First-principles data

| crystal | space group | case | functional | result |
|---|---|---|---|---|
| CuPd(110) in contact with LaGaO₃(010) | - | - | r2SCAN+rVV10 with HSE06 band edges | Schottky barrier to the conduction band 2.54 eV |
| Rb₂AmO₃ | C2/m | - | DFT (r2SCAN) | total magnetic moment per atom 0.83 Bohr magnetons per atom |
| Ni₂IrZn₆ | P3̄m1 | 193Ir Mössbauer spectrum | DFT (r2SCAN) | QS(Ir) -0.83 mm/s; Ir-site V_zz -5.40 ×10²¹ V/m²; electric field gradient asymmetry η at the iridium nucleus 0.00 |
| HfVSi | I4/mmm | - | DFT (r2SCAN) | A_U 8.1 |